r2SCAN+SOC run on Cu4TiTe4 (space group I-42m) (remark: doubtful) finished: hole mass (harmonic mean over directions) = 0.890 m_e